formula & case & method & remark & core-level C 1s binding-energy shift (relative to C bonded to 3 H and O in gaseous SiPh(OMe)3) [eV] & initial-state part of the C 1s shift (relative to C bonded to 3 H and O in gaseous SiPh(OMe)3) [eV] & final-state (screening) part of the C 1s shift (relative to C bonded to 3 H and O in gaseous SiPh(OMe)3) [eV] \\
\hline
OH-terminated α-cristobalite SiO₂(101) bearing 4.9 single Si–OH groups per square nanometer & C atom (in a molecule with no bond to the surface; bonded to 3 H and O; one of 3 alike) of intact adsorbed SiPh(OMe)3, coverage = 0.61/nm2 & r²SCAN ΔSCF on r²SCAN+rVV10 geometries & not checked against measurements & 0.35 & 1.16 & -0.81 \\